Computed values

| crystal | case | method | remark | Em,min for one vacancy hop, q = +2 [eV] |
|---|---|---|---|---|
| oxygen vacancy in amorphous In–Ga–Zn–O (In:Ga:Zn = 1:1:4) | site average | DD-PBE0 | a learned potential made the glass; not checked against measurements | 0.64 |
| oxygen vacancy in amorphous In–Ga–Zn–O (In:Ga:Zn = 5:1:6) | site average | HSE06 (relaxed in HSE06) | a learned potential made the glass; not checked against measurements | 0.53 |